Simulation summary

Task: estimate the DFT (PBEsol) result for monoclinic MgAgInSn (space group No. 8).
Answer: density of states within about 0.2 eV of the Fermi energy 0.351 states/eV per atom, mean Fermi speed 6.567 10⁵ m/s, direction-averaged Drude plasma frequency 5.096 eV and mean ρ_0 × λ over crystal directions 16.66 10⁻¹⁶ Ω m²

Q: What does hybrid DFT (HSE06) give for trigonal Ga3NPSb (space group No. 156) (strained +0.75% in shear between [0001] and [11-20])?
A: The density of states within about 0.2 eV of the Fermi energy is 0.080 states/eV per atom, the total energy per atom referenced to zero strain is 0.129 meV/atom and the shear stress τ is 0.279 GPa.

Q: What does DFT-LDA give for HfZrSe2Te2 (space group P-3m1)?
A: The density of states within about 0.2 eV of the Fermi energy is 0.291 states/eV per atom.

Task: estimate the hybrid DFT (HSE06) result for tetragonal Ti2NiB2 (space group No. 127) (lattice fixed to that of Ti2RuB2).
Answer: density of states within about 0.2 eV of the Fermi energy 0.527 states/eV per atom

Task: estimate the hybrid DFT (HSE06) result for monoclinic Ta2V4CN2 (space group No. 5) (lattice fixed to that of Ta2Nb4CN2).
Answer: density of states within about 0.2 eV of the Fermi energy 0.382 states/eV per atom

Q: What does WC give for L12 Ni3Ge (space group Pm-3m)?
A: The density of states within about 0.2 eV of the Fermi energy is 0.592 states/eV per atom and the mean Fermi speed is 1.444 10⁵ m/s.

Q: What does DFT (PBEsol) give for orthorhombic Al4NAs3 (space group No. 38)?
A: The density of states within about 0.2 eV of the Fermi energy is 0.133 states/eV per atom.

Q: What does DFT (r2SCAN) give for tetragonal La2CuGeAl6 (space group No. 99)?
A: The density of states within about 0.2 eV of the Fermi energy is 0.423 states/eV per atom.

Q: What does HISS give for orthorhombic NbCr2Si (space group No. 40) (lattice fixed to that of Ta2NbSi)?
A: The density of states within about 0.2 eV of the Fermi energy is 0.392 states/eV per atom, the spin polarisation in the vicinity of the Fermi level is 3.57 % and the highest spin magnetic moment among all atomic sites is 3.746 μB.

Q: What does DFT (PBEsol) give for tetragonal Nb2Mo (space group No. 139)?
A: The density of states within about 0.2 eV of the Fermi energy is 0.872 states/eV per atom, the mean Fermi speed is 5.631 10⁵ m/s, the isotropic shear modulus μ (Hill approximation) is 61.61 GPa, the VRH Young's modulus is 168.4 GPa, the C11 is 357.7 GPa and the C12 is 146.2 GPa.

Q: What does optB88-vdW give for hexagonal SrAuAs (space group No. 187)?
A: The density of states within about 0.2 eV of the Fermi energy is 0.041 states/eV per atom.

Task: estimate the DFT (r2SCAN) result for ZrTiTa2Mo6 (space group Amm2) (-1.5% biaxial strain in the (001) plane).
Answer: density of states within about 0.2 eV of the Fermi energy 0.807 states/eV per atom, total energy per atom referenced to zero strain 7.383 meV/atom and mean biaxial stress (tension positive) -4.814 GPa

Q: What does DFT-LDA give for tetragonal ordered CdS0.5Se0.5 (space group No. 141) (-0.75% equibiaxial strain in (001))?
A: The density of states within about 0.2 eV of the Fermi energy is 0.279 states/eV per atom, the total energy per atom referenced to zero strain is 1.185 meV/atom and the mean biaxial stress (tension positive) is -1.248 GPa.

Q: What does mBEEF give for ScZrRuRh (space group F-43m)?
A: The density of states within about 0.2 eV of the Fermi energy is 0.351 states/eV per atom.

Q: What does DFT (r2SCAN) give for MnCu2Ga (space group P4/mmm) (remark: not the ground state)?
A: The density of states within about 0.2 eV of the Fermi energy is 0.518 states/eV per atom, the mean Fermi speed is 5.896 10⁵ m/s, the spin polarisation in the vicinity of the Fermi level is -35.78 % and the highest spin magnetic moment among all atomic sites is 3.790 μB.

Q: What does LAK give for tetragonal ordered Sn0.3Si0.7 (space group No. 119) (at 1 GPa)?
A: The density of states within about 0.2 eV of the Fermi energy is 0.087 states/eV per atom.

Task: estimate the r2SCAN+SOC result for NbTa2Mo3 (space group Amm2).
Answer: density of states within about 0.2 eV of the Fermi energy 0.646 states/eV per atom

Task: estimate the HISS result for ScAuAg (space group I4mm).
Answer: density of states within about 0.2 eV of the Fermi energy 0.280 states/eV per atom and mean Fermi speed 6.825 10⁵ m/s

Task: estimate the DFT-LDA result for tetragonal Ti4NbCo5 (space group No. 123) (at 4.5 GPa).
Answer: density of states within about 0.2 eV of the Fermi energy 1.391 states/eV per atom and highest spin magnetic moment among all atomic sites 0.000 μB

Q: What does DFT-LDA give for V2Pd (space group P4/nmm)?
A: The density of states within about 0.2 eV of the Fermi energy is 0.857 states/eV per atom.

Q: What does AM05 give for tetragonal NiAu4Ag (space group No. 123) (strained +1.5% in shear between [100] and [001])?
A: The density of states within about 0.2 eV of the Fermi energy is 0.482 states/eV per atom.

Q: What does LDA+SOC give for trigonal Zr2S2SeTe (space group No. 156)?
A: The density of states within about 0.2 eV of the Fermi energy is 0.229 states/eV per atom.

Task: estimate the vdW-DF3-opt1 result for tetragonal Ni3CuAl2 (space group No. 123).
Answer: density of states within about 0.2 eV of the Fermi energy 0.504 states/eV per atom

Q: What does LAK give for tetragonal TaPt2Ag (space group No. 139) (lattice fixed to that of HfPt2Ag)?
A: The density of states within about 0.2 eV of the Fermi energy is 0.691 states/eV per atom and the mean Fermi speed is 1.982 10⁵ m/s.